Calculations on the (110) surface of tetragonal YCu₂O₄ (space group I4₁/a) (outermost layer half a layer of Y, subsurface O) with r²SCAN yield a calculated E_gap at the surface of 0.40 eV.